2H-WS2 in P63/mmc, interstitial H, 2H polytype, at the measured lattice, charge 0, Cs symmetry by DFT-HSE06 → bond length H-S (at the defect) 1.411 Å